## monoclinic CuB3SeS3 in C2/m
r2SCAN meta-GGA results
largest eigenvalue of κ_lat (r2SCAN, phonon BTE, T = 300 K): 5.57 W/m-K

## tetragonal Mg2TeS in I-42d
r2SCAN+rVV10 results
largest eigenvalue of κ_lat (r2SCAN, phonon BTE, T = 300 K): 8.57 W/m-K

## orthorhombic AlSiCN in Pmc2_1
r2SCAN meta-GGA results
largest eigenvalue of κ_lat (r2SCAN, phonon BTE, T = 300 K): 280.24 W/m-K

## aluminum arsenide (AlAs), temperature: 300
r2SCAN+rVV10 results
largest eigenvalue of κ_lat (r2SCAN, phonon BTE, T = 300 K): 100.45 W/m-K
κL (avg., isotopically pure, 300 K, r2SCAN-BTE): 100.45 W/m-K
4ph scattering rate Γ_4ph normalised by the total rate for heat-carrying modes at room temperature (BTE with r2SCAN force constants): 17.0 %
cutoff MFP giving half of the total lattice thermal conductivity at room temperature by the BTE with the r2SCAN meta-GGA: 386.3 nm
lattice thermal conductivity along the a axis at room temperature from the Boltzmann transport equation with r2SCAN: 100.45 W/m-K
b-axis κl at room temperature obtained by solving the BTE with the r²SCAN functional: 100.45 W/m-K
experiment: thermal conductivity 0.9 W/(cm K) (300 K, lattice part)